According to r²SCAN, Ag₁₆Cd₇MoSi₈O₃₂ in P1 has an E_form of -1.47 eV atom⁻¹.
At the r²SCAN level, magnesium niobium boride (MgNb₅B₂) in I4/mcm shows an E_form of -0.18 eV atom⁻¹.
According to r²SCAN, Cu₂MgGeSe₂S₂ in C2 has an E_form of -0.65 eV atom⁻¹.
At the r²SCAN level, cadmium titanium oxide (Cd₂Ti₃O₈) in P6₃mc shows an E_form of -2.67 eV atom⁻¹.
At the r2SCAN+rVV10 level, BiSc4Te3 in P63/mmc shows an E_form of -1.24 eV atom⁻¹.
According to r²SCAN, Sm₄PdCu₃ intermetallic in Pmm2 has an E_form of -0.37 eV atom⁻¹.
At the r²SCAN level, lutetium zirconium oxide (Lu₂ZrO₅) in Pnma shows an E_form of -3.73 eV atom⁻¹.
At the r²SCAN level, GdNi₂Sn intermetallic in Pmma shows an E_form of -0.48 eV atom⁻¹.
At the HSE06+D3 level, Pb₁₈TiSiO₂₂ in I4 (no spin) shows an E_form of -1.28 eV atom⁻¹.
According to r2SCAN+rVV10, stannite Cu₂BeSnS₄ has an E_form of -0.62 eV atom⁻¹.
At the r²SCAN level, Zr₂N₂Se in P6₃/mmc shows an E_form of -1.89 eV atom⁻¹.
At the r2SCAN+rVV10 level, Ca₃SiBr₂ in Immm shows an E_form of -1.42 eV atom⁻¹.
According to r²SCAN, manganese zirconium oxide (MnZr₇O₁₆) in P1 has an E_form of -3.48 eV atom⁻¹.
At the r2SCAN+rVV10 level, cadmium germanium phosphide chalcopyrite shows an E_form of -0.16 eV atom⁻¹. In the lab, it shows a formation enthalpy of -97.2 kJ/mol.
According to r²SCAN, Zr10Sn7 in P-31m has an E_form of -0.64 eV atom⁻¹.
According to r2SCAN+rVV10, InTeS in P2₁/c has an E_form of -0.43 eV atom⁻¹.